First-principles data

Task: estimate the r2SCAN meta-GGA result for Zr6NaN3S6 in No. 162.
Answer: mass per unit volume 4.43 g/cm3, crystal binding energy relative to isolated atoms 6.01 eV/atom and D(EF) 0.256 per eV per atom

Q: What does r2SCAN meta-GGA give for TlGe3TaO9 in P-6c2?
A: The mass per unit volume is 5.66 g/cm3, the energy above the convex hull of competing phases is 15 meV per atom and the crystal binding energy relative to isolated atoms is 5.42 eV/atom.

Q: What does r²SCAN+U+rVV10 give for V7SrBa16I48 in No. 2?
A: The mass per unit volume is 5.05 g/cm3 and the energy above the convex hull of competing phases is 12 meV per atom.

Task: estimate the r²SCAN+rVV10 result for RbClO4 in P21/m.
Answer: mass per unit volume 3.19 g/cm3, energy above the convex hull of competing phases 22 meV per atom and crystal binding energy relative to isolated atoms 3.01 eV/atom
As measured, RbClO4 (Pnma) has a density of 3.01 g/cm³.